Computed values

Crystal, Symmetry, Theory, Remark, Magnetization M [Bohr magnetons per atom]
DyP, "Fm-3m, No. 225", r2SCAN+rVV10, 4f moments left out, 0.00
HfMgO3, "R3c, No. 161", PBE0, -, 0.00
BiY2O2, "I4/mmm, No. 139", r2SCAN meta-GGA, -, 0.00
VCuO3, "C2/c, No. 15", r2SCAN+U, -, 0.00
Er2GaS, Cmcm, r2SCAN+rVV10, 4f moments left out, 0.00
Sn3Ru2, "Pbcn, No. 60", r2SCAN meta-GGA, -, 0.00
NaCl-type YbP, -, r2SCAN meta-GGA, -, 0.00
MoCdN2, "P6_3/mmc, No. 194", r2SCAN meta-GGA, -, 0.00
langbeinite-type Be3Ca2Cs2F12, -, r2SCAN meta-GGA, -, 0.00
InY3O6, "R-3, No. 148", r2SCAN meta-GGA, -, 0.00
AlZn2O2N, "Cmc2_1, No. 36", HSE06 hybrid DFT, -, 0.00
VZn2N3, "Cmc2_1, No. 36", r2SCAN meta-GGA, -, 0.00